DFT results

Q: What does r2SCAN give for Ca4NiPd3Zn2 in No. 5?
A: The DOS within ~0.2 eV of EF is 0.413 states/eV per atom, the Voigt–Reuss–Hill shear modulus is 28.20 GPa, the VRH-averaged elastic modulus E is 74.31 GPa, the Poisson's ratio from the Hill-averaged bulk and shear moduli is 0.318, the vL (polycrystal) is 4.428 km s⁻¹ and the polycrystalline shear wave velocity is 2.290 km s⁻¹.